Formula  Case  Functional  Remark  Nuclear quadrupole coupling constant C_Q of ⁶⁷Zn [MHz]  η_Q
amorphous In-Ga-Zn oxide (In:Ga:Zn = 3:1:2)  Zn atom (bonded to 4 O; to 5 O without the defect; 3.80 Å from the defect) at interstitial H (charge -1; as H on metal; nearest metals Zn at 1.7 Å, Ga at 1.8 Å, In at 2.6 Å, Ga at 3.2 Å and Zn at 3.2 Å)  DFT-r2SCAN  such values missed their lab check; a learned potential made the glass; usually not the lowest form at this charge  -19.1  0.40